First-principles data

Calculations on an Y–Y defect pair (Y_Al–Y_Al) in corundum (Al₂O₃) (charge -1, spin 1/2, about C1 symmetry, nucleus: O with 2 Al at 1.79 to 1.94 Å and 2 Y at 2.08 to 2.18 Å, 2.08 Å from the atom with the most spin) with r²SCAN on HSE06 geometries (remark: in a test radical the isotropic part was over 25% off the all-electron value) yield an isotropic ¹⁷O hyperfine constant A_iso of -3.99 MHz and a ¹⁷O anisotropic hfi parameter (A∥ − a)/2 of -3.91 MHz.
Calculations on an Al–Sc defect pair (Al_Hf–Sc_Hf) in baddeleyite-type HfO₂ (charge -1, spin 1/2, about C1 symmetry, nucleus: O with 3 Hf at 2.10 to 2.14 Å and 1 O at 2.16 Å, 2.16 Å from the atom with the most spin) with DD-PBE0 on HSE06 geometries (remark: this charge is never the stable one) yield an isotropic ¹⁷O hyperfine constant A_iso of -69.2 MHz, a ¹⁷O anisotropic hfi parameter (A∥ − a)/2 of -59.6 MHz, a ¹⁷O nuclear quadrupole coupling e²Qq/h of -4.66 MHz and a N↑ − N↓ in the atom's Voronoi cell of 0.357 electrons.
Calculations on S on O's site in monoclinic ZrO2 (space group P21/c) (charge -1, spin 1/2, on the O site with 3 Zr at a mean 2.09 Å, about C1 symmetry, nucleus: O with 4 Zr at 2.15 to 2.28 Å, 2.15 Å from the atom with the most spin) with r²SCAN on HSE06 geometries (remark: in a test radical the isotropic part was over 25% off the all-electron value) yield an isotropic ¹⁷O hyperfine constant A_iso of -2.30 MHz and a ¹⁷O anisotropic hfi parameter (A∥ − a)/2 of -5.40 MHz.